Calculated properties

According to r²SCAN, InSSc$_{2}$ (space group P6$_{3}$/mmc) has a formation energy of -1.34 eV per atom.